Calculated properties

monoclinic ordered Sn$_{0.4}$Ge$_{0.6}$Se$_{0.2}$Te$_{0.8}$ (#8), neutral germanium vacancy (site 3 of 3), 30-atom cell, μ$_{i}$ = μ$_{i}$(pure element); rev-vdW-DF2 (remark: doubtful: it includes the strain energy of another functional's geometry); E$_{form}$: 0.6 eV
cubic CoMoNb$_{2}$ (110) surface (#225), film thickness 4.4 Å; PBEsol+DMFT; largest long-lived d-shell local moment in the paramagnetic state: 0.312 Bohr magnetons; largest instantaneous d-electron local moment: 1.770 Bohr magnetons; effective mass enhancement: 1.244
tetragonal Pb$_{3}$Se$_{3}$SnTe (110) surface (#99), film thickness 15.7 Å; HISS; conduction band minimum below the vacuum level: 3.8 eV
PbTe2 (I4/mcm), (100) surface, 13.8 Å film; DFT-r2SCAN; mean NN distance: 2.959 Å; slab thickness between the outermost nuclei: 12.43 Å; shortest interatomic distance d$_{min}$: 2.775 Å